Simulation summary

[ωB97M-V/SMD//B3LYP-D4] transition state 2 of the aqueous-phase Al(OH)2(H2O)-NHAl(OH)2(H2O) + HF reaction (Al–N scission, cluster model of AlN), 3 further explicit waters, etchant at 1 mol/L, a path on which the metal first binds the new group; at this point: Al-N breaks: bond order (Wiberg) of the Al–N linkage to the departing fragment = 0.10, charge of the central Al in Knizia's intrinsic atomic orbital scheme = 1.56 e, q_IAO(leaving N) = -1.08 e
[optB88-vdW//r2SCAN+rVV10] (0001)-oriented Ru with a (2×2) superstructure of hcp-bound O (one O per four surface Ru atoms), reaction aniline → C6H7N* (in which its C bonds to the surface's O), 1.01 nm² cell (remark: r2SCAN+rVV10 missed its lab check on barriers): energy barrier with respect to the adsorbed state = 1.23 eV, ETS − E(separated reactants) = -0.41 eV
[scalar-relativistic r2SCAN] single gas-phase pair of neutral Br and Sb atoms, lowest electronic state found, spin-unrestricted: net unpaired electron count at an internuclear distance of 0.3 Å = 2, net unpaired electron count at an internuclear distance of 0.35 Å = 2, net unpaired electron count at an internuclear distance of 0.4 Å = 2, net unpaired electron count at an internuclear distance of 0.45 Å = 4, net unpaired electron count at an internuclear distance of 0.5 Å = 4, net unpaired electron count at an internuclear distance of 0.6 Å = 4
[LAK on r2SCAN geometries] amorphous In-Ga-Zn-O (In:Ga:Zn = 1:1:4), O atom (bonded to 3 Zn; 3.14 Å from the defect) at an O vacancy holding two H (charge 0; as two H on metals; the missing O was bonded to 4 Zn; nearest metals Zn at 1.9 Å, Zn at 2.0 Å, Zn at 2.1 Å, Zn at 2.1 Å and Zn at 3.7 Å) (remark: such values missed their lab check; a learned potential made the glass; includes a lasting rearrangement of the glass): C_Q (e²qQ/h) of ¹⁷O = 4.03 MHz
[r2SCAN+rVV10//rev-vdW-DF2] scission of surface-bound CHCNCH into surface-bound CHNC and CH on Ir(111) (remark: the same calculation in rev-vdW-DF2 missed its lab check): activation energy from the adsorbed reactant = 1.22 eV
[rev-vdW-DF2//r2SCAN+rVV10] OH-terminated amorphous SiO2 (4.1 OH nm⁻²), reaction O-H* + CoCp2 → O-Co(C5H5)* + CpH (CoCp2 = bis(cyclopentadienyl)cobalt) at a full inhibitor layer of (dimethylamino)trimethylsilane (bound by SiMe3(NMe2) + H* → SiC3H9* + C2H7N; 2.8 per nm²), less one molecule per cell,, 1.45 nm² cell (remark: not checked against measurements; one patch of a glass that a learned potential made; the slab has a lower form): ETS − E(separated reactants) = 0.97 eV, energy barrier with respect to the adsorbed state = 1.65 eV, transition-state destabilization by the inhibitor (positive if raised), inhibited minus uninhibited surface at their respective best sites = 1.02 eV, reaction energy from the separated reactants to the adsorbed products = 0.34 eV, ΔEr for non-interacting reactants going to non-interacting products = 1.29 eV
[HSE06 on r2SCAN geometries] a-InGaO (In:Ga = 1:1), H atom (of a hydroxyl; nearest O at 0.981 and 1.78 Å; its O has In at 2.18 Å (which has 6 O), In at 2.19 Å (6 O)) at interstitial H (charge +1; as a hydroxyl; nearest metals In at 2.7 Å, In at 2.7 Å, In at 2.7 Å, Ga at 3.0 Å and In at 3.3 Å) (remark: such values missed their lab check, which had only other elements; a learned potential made the glass): ²H quadrupole coupling C_Q (eQV_zz/h) = 0.247 MHz, electric field gradient asymmetry parameter = 0.01
[ωB97M-V//r2SCAN+rVV10] OH-terminated amorphous HfO2 (6.7 OH nm⁻²), reaction O-[C4H12NSi]* + Hf(NMe2)4 → O-Hf(NMe2)3* + [C4H12NSi]NMe2 (Hf(NMe2)4 = tetrakis(dimethylamido)hafnium) at a full inhibitor layer of bis(dimethylamino)dimethylsilane (bound by SiMe2(NMe2)2 + H* → SiC4H12N* + C2H7N; 1.7 per nm²), less one molecule per cell,, 1.19 nm² cell (remark: not checked against measurements; one patch of a glass that a learned potential made; other bonds change too): reaction energy from the separated reactants to the adsorbed products = -1.58 eV